Calculated properties

According to r2SCAN+rVV10 on rev-vdW-DF2 geometries, an ordered monolayer of the phosphonic acid C12H24F3O3P (R-PO(OH)2 → RPO3H* + ½ H2, R = 12,12,12-trifluorododecyl) on bare Al(111) (3.63 molecules per nm², 1 per cell) (remark: not checked against measurements) has a substrate work function before coating of 4.17 eV. According to DFT-HSE06, Ge on Zr's site next to Hf on Zr's site in monoclinic ZrO2 (P21/c) (charge +1, spin 1/2, about C1 symmetry, nucleus: O with 1 Ge at 1.89 Å and 2 Zr at 2.14 to 2.28 Å, 2.63 Å from the atom with the most spin) has a ¹⁷O isotropic hyperfine coupling constant of -2.98 MHz, a ¹⁷O anisotropic hfi parameter (A∥ − a)/2 of -6.39 MHz, a ¹⁷O C$_{Q}$ of -5.32 MHz, an asymmetry parameter η of 0.64, a N↑ − N↓ in the atom's Voronoi cell of 0.034 electrons and a s-projected spin magnetization within the atom's PAW sphere of 0.001 electrons. According to PBEsol on r2SCAN+rVV10 geometries, a freestanding (10$\bar{1}$0)-oriented film of wurtzite AlN (P63mc, 6 cation layers thick) (3×2 cell, bare, doped with 1 Sc for Al per 92 Å² cell, dopants in the outermost cation layer) (remark: the same calculation in r2SCAN+rVV10 missed its lab check) has a segregation energy relative to the film centre, negative if favourable of -1.070 eV per Sc. According to DFT (LDA), an antiparallel bilayer of MgCl2 on ZrS2 in AbC BaC stacking (sites lettered from the bottom, anions in capitals, strained to a common lattice) (remark: not checked against measurements) has a vacuum-aligned VBM (upper-side vacuum) of -6.375 eV and an E$_{CBM}$ w.r.t. the vacuum above the top surface of -5.497 eV. According to DFT-HSE06, the $\mathrm{Mg_{i}}$ defect in luzonite Ga$_{0.75}$Al$_{0.25}$As (P$\bar{4}$3m) (an ordered alloy) (remark: a further charge may be stable; a lower state may be missing; this method missed its lab check) has a maximum stable charge state, q$_{max}$ of 2 e. At the HISS level, the O-decorated V_N near the interface between Si$_{3}$N$_{4}$ and the polar GaN surfaces (1.5 Å into the amorphous Si3N4 from interface 1, the Ga face, (0001), of GaN against Si3N4) (remark: one site in one model; the defect moves or rebonds away from this site; not checked against measurements) shows a binding energy E$_{b}$ referenced to an isolated O atom, positive for a bound state, with the defect charge unchanged at +1 of 7.94 eV, a binding energy E$_{b}$ referenced to an isolated O atom, positive for a bound state, with the defect charge unchanged at 0 of 7.42 eV, a binding energy E$_{b}$ referenced to an isolated O atom, positive for a bound state, with the defect charge unchanged at -1 of 7.15 eV, a binding energy (BE) relative to gas-phase atomic O (E$_{F}$ − E$_{VBM}$ = 0 in GaN, positive means bound) of 7.94 eV, an O removal energy referenced to the free atom at E$_{F}$ = (E$_{c}$ + E$_{v}$)/2 of GaN (positive if bound) of 7.94 eV and an O binding energy relative to the gas-phase atom (positive when bound, electron chemical potential at the GaN CBM) of 7.15 eV. According to DFT-PBEsol, the band of the symmetric N-H stretch of NH2 bonded to two Ru (one mode per cell) at the reacting site before the step NH2* → NH* + H* (earlier: NH2 is adsorbed alone) on adsorbate-free Ru(0001) (1.0 nm² cell) (remark: such values missed their lab check in r2SCAN+rVV10) has a vibrational frequency in the harmonic approximation of 3316 cm^-1. At the r2SCAN-D4/SMD//B3LYP-D4 level, HF-mediated Si–O bond scission in the SiO$_{2}$ model cluster SiF$_{3}$-OSiH$_{3}$ in water (1 further explicit water, etchant at 1 mol/L, associative path) (remark: this method missed its lab check; a structure keeps a stray imaginary mode) shows a relative free energy at 25 °C of the adduct formed as the second intermediate, with the sum of the isolated reactants set to zero of 16.4 kJ mol⁻¹. At the DD-RSH-CAM level, Au on Al's site in InAl3P4 (P-43m) (an ordered alloy) shows a full width at half maximum of the emission band at 300 K for hole capture at charge -2 of 0.25 eV. At the r2SCAN+rVV10 level, the reaction P=O + HCl → P(Cl)-OH of one molecule with one P=O bond in phosphosilicate glass (P/Si molar ratio 0.125, simulated as Si$_{32}$P$_{4}$O$_{74}$) (at one 1.45 Å bond picked as typical, with the attacked P bonded to O at 1.45, O at 1.55, O at 1.55 and O at 1.59 Å, and the double bond's O to 1 P) (remark: the glass is a bond-switching model; rough, as the saddle's unstable mode wasn't resolved) shows a zero-point vibrational energy (ZPVE) correction to the saddle-point energy relative to the free molecule and the gas-free glass of 0.12 eV. At the r2SCAN molecular dynamics level, the recoil ejection of AlF from the surface of reconstructed amorphous Al$_{2}$O$_{3}$ with F (kick along the outward normal to the group AlF as a whole with ligands that it shared with its neighbours, which has 3 Al-O and 1 F-Al bonds to the surface and whose Al lies 2.74 Å below the highest atom, 1.11 nm² cell at 0 K) (remark: not checked against measurements; a learned potential made the glass) shows an estimated outward kinetic energy E$_{k}$ retained by AlFO after ejection by a recoil of 20.1 eV of 0.19 eV, an estimated outward kinetic energy E$_{k}$ retained by AlFO after ejection by a recoil of 21.21 eV of 1.69 eV and an estimated outward kinetic energy E$_{k}$ retained by AlFO after ejection by a recoil of 23.54 eV of 4.28 eV. According to HSE06 on r2SCAN+rVV10 geometries, tetragonal (P42/nmc) Hf0.25Zr0.75O2 with Si on 3.12% of the cation sites (stress-free, one quasi-random Zr24Hf7SiO64 cell) (remark: not checked against measurements) has a calculated band gap E$_{g}$ (counting any defect levels) of 5.81 eV. According to HISS, the $\mathrm{La_{Zr}}$–$\mathrm{V_{O}}$ pair in ordered Hf$_{0.5}$Zr$_{0.5}$O$_{2}$ (Pc) (on the O site with 1 Hf + 2 Zr neighbours at a mean 2.11 Å, net spin 0 μB at charge +1 and 1 μB at charge 0) (remark: the host also self-traps holes; such values missed their lab check) has a full width at half maximum of the emission band at 0 K for hole capture at charge 0 of 0.52 eV. At the r2SCAN+rVV10 level, the reaction Fe(py)* + 2 Cl* → Fe vacancy + FeCl2(py)(g) (py = pyridine) at a top Fe atom (originally bonded to 5 Cl) on FeCl2(10-14) (1.50 nm² cell) (remark: not checked against measurements; includes a rearrangement of the surface; the vacancy's form may be peculiar to r2SCAN+rVV10) shows an energy to desorb the etch product of 2.17 eV. According to RPBE//rev-vdW-DF2, SiF$_{4}$* → SiF$_{3}$* + F* on Si-terminated PtSi(011) (b < a < c) with 10.1 Si nm⁻² preadsorbed (1.58 nm² cell) (remark: the clean surface was searched harder than the layer) has a transition-state energy relative to that on the clean surface, both referenced to the gas phase of 0.00 eV. According to HSE06 on r2SCAN geometries, an O atom (bonded to 4 Zn; 3.22 Å from the defect) at interstitial H (charge -1; as H on metal; nearest metals Zn at 1.6 Å, Zn at 1.7 Å, Zn at 2.9 Å, Zn at 3.2 Å and Zn at 3.2 Å) in amorphous In-Zn oxide (In:Zn = 1:5) (remark: such values missed their lab check; a learned potential made the glass; usually not the lowest form at this charge; includes a lasting rearrangement of the glass; the sign means little, as η is near 1) has a nuclear quadrupole coupling constant C_Q of ¹⁷O of -1.30 MHz. According to HSE06 ΔSCF on r2SCAN+rVV10 geometries, a surface Y atom (bonded to 5 O, and to O of the adsorbate; 1.5 Å below the adsorbate-free surface's top heavy atom; one of 2 alike) beside reacted acetic acid (split into C2H3O2 (on Y) and H (on O)) on surface-hydroxylated bixbyite-structured Y$_{2}$O$_{3}$(111) bearing 3.1 bridge-bonded OH per nm² (coverage 0.52 per nm²) (remark: its lab check passed, but had no case like this; other products may be lower; less sure for a transition metal in a compound) has an Y 3d5/2 core-level shift with respect to the substrate line of 0.61 eV. According to DFT-r2SCAN, cobalt interstitial in amorphous MgSiO$_{3}$ (charge 0, mean over cells' lowest sites) (remark: not checked against measurements; a learned potential made the glass; the glass settled further in some cells) has a dissolution energy relative to bulk Co of 2.96 eV and a solution energy relative to a free Co atom of -1.67 eV. According to LAK on r2SCAN geometries, an O atom (bonded to 4 In; 3.82 Å from the defect) at interstitial H (charge -1; as a hydroxyl; nearest metals In at 2.5 Å, In at 2.5 Å, In at 2.6 Å, In at 2.8 Å and In at 3.2 Å) in amorphous In-Ga oxide (In:Ga = 3:1) (remark: such values missed their lab check; a learned potential made the glass; metals trap two of the electrons, and in HSE06 such forms are almost never as stable as charge +1; includes a lasting rearrangement of the glass) has a nuclear quadrupole coupling constant C_Q of ¹⁷O of -3.27 MHz. At the DFT-PBEsol level, anion-substituted WZ Al$_{0.67}$Sc$_{0.33}$N ([As] = 8.33% of anions) (stress-free, one quasi-random Al32Sc16N44As4 cell, uniform polarization reversal through the layered hexagonal structure) (remark: not checked against measurements) shows an activation barrier for ferroelectric switching of 163.6 meV per formula unit, a ΔE(reversed − initial), same dopant site occupancy of 7.2 meV per formula unit and a c-axis spontaneous polarization, half the polarization change on switching of 104.7 μC cm⁻². According to DD-r2SCAN, Al on Si's site next to S on O's site in α-quartz SiO2 (P3221) (in its lowest form at each charge) (remark: not checked against measurements) has a lowest eigenvalue of the elastic dipole tensor in charge state -1, with the Fermi level at the VBM (positive for lattice expansion) of 3.0 eV, a middle principal elastic dipole moment at charge -1, Fermi level at VBM (sign convention: positive expands the crystal) of 5.3 eV and a maximum principal elastic dipole, charge -1, E$_{F}$ − E$_{VBM}$ = 0 (positive for expansion) of 12.5 eV. According to ωB97M-V/SMD//B3LYP-D4, the aqueous cleavage of the B-O bond of B(OH)F-OSi(OH)3 (a cluster model of borosilicate glass) by HF with H3PO4 (3 further explicit waters, etchant at 1 mol/L, its parts already together, associative path) (remark: this method missed its lab check) has an E$_{elec}$(RC) rel. to isolated reactants of -49.2 kJ mol⁻¹, an electronic energy of TS1 (B–F bond formation and H transfer) relative to the separated reactants of -36.2 kJ mol⁻¹, a ΔE$_{el}$ (separated reactants → INT1 adduct) of -83.9 kJ mol⁻¹, an electronic energy ΔE of the second TS (transfer of 2 H) measured from the separated reactants of -56.1 kJ mol⁻¹, an electronic energy change on forming the second intermediate (an adduct) from the isolated reactants of -92.5 kJ mol⁻¹ and an E$_{el}$(product complex) − E$_{el}$(separated reactants) of -86.1 kJ mol⁻¹. At the r2SCAN on r2SCAN+rVV10 geometries level, a W atom (in F3W; bonded to 3 F, and to 3 N of the surface) of the adsorbed product of the step WF5* → WF4* + F* (earlier: WF6 dissociates at its bond to F) on β-Si$_{3}$N$_{4}$ (0001) surface without adsorbates (coverage 0.67 per nm²) (remark: the surface is metastable, as it has a lower form; the product may have lower forms) shows a W Bader charge (ground state) of 2.82 e. At the DD-RSH-CAM level, the $\mathrm{Zn_{i}}$ defect in ordered AlSb$_{0.5}$As$_{0.5}$ (P$\bar{4}$m2) (an ordered alloy) (remark: a further charge may be stable; a lower state may be missing; this method missed its lab check) shows a maximum stable charge state, q$_{max}$ of 2 e and a lowest stable charge state q of 0.00 e.